DFT results

With RPBE, we obtain for the Si vacancy on Si/W-terminated C11b WSi2(110) (ideal cut) (remark: the same calculation in r2SCAN missed its lab check on pure metals' adatoms; this ideal face wouldn't be stable in equilibrium; may not be converged with the cell's size) an activation energy of diffusion, formation plus migration (along [-110], stoichiometric crystal at 300 °C) of 1.81 eV and an activation energy of diffusion, formation plus migration (across [-110], stoichiometric crystal at 300 °C) of 1.81 eV.